DFT results

adsorbed C₂H₄ on bare Cu(111), molecular adsorption, coverage 1.14 nm⁻² / RPBE / shortest bond from adsorbate C to surface Cu: 2.38 Å